First-principles data

When slip by 1/6[11-2] on (111) in CuAu (space group P4/mmm) is calculated with DFT-r2SCAN (remark: not checked against measurements), the peak restoring shear stress from the GSFE curve, normal-only relaxation is 6.62 GPa and the GSFE at full slip (normal relaxation only) is 215 mJ/m².
We ran DFT-r2SCAN on the γ-line for a rigid shift of 1/2[1-10] on the (111) plane of TiAl intermetallic (space group #123) (ε<sub>∥</sub> = +2% (biaxial, in-plane, tension positive)) (remark: not checked against measurements) and found that its peak restoring shear stress from the GSFE curve, normal-only relaxation is 11.82 GPa.